Computed values

Q: What does PBE0-D3(BJ) give for gaseous Bi(SMe)3?
A: The shortest Bi-S distance (centre to ligand) is 2.509 Å, the longest Bi-S distance (centre to ligand) is 2.520 Å, the intrinsic atomic orbital charge on the central Bi is 0.72 e and the Bader charge on the central Bi is 1.08 e.